Calculations on Cl diffusion along the Σ13 (320)[001] symmetric tilt grain boundary in fcc Cu with r²SCAN (remark: this method missed its lab check; may depend on the cell's width) yield a migration barrier of the Cl interstitial or interstitialcy (along [001]) of 0.84 eV and a migration barrier of the Cl interstitial or interstitialcy (along [2-30]) of 1.35 eV.
Calculations on interphase-boundary diffusion of Cl along coincidence-matched Cu(111)/Al-terminated α-Al2O3(0001) (13:4 surface unit cells, twist angle 13.9°, in-plane strain in Al2O3 of -4.2% and -4.2%) with RPBE (remark: the same calculation in r2SCAN missed its lab check; an idealized interface; metastable, as the host can rebuild around the defect; the cell's two interfaces act on each other across the thin layer) yield a migration barrier of the Cl interstitial or interstitialcy (along [-101]) of 0.46 eV and a migration barrier of the Cl interstitial or interstitialcy (along [1-21]) of 0.46 eV.